Simulation summary

- N2 adsorbed on the W (110) facet: rev-vdW-DF2 closest N(ads)–W(surf) contact 2.06 Å, d_N–N of the adsorbed species 1.34 Å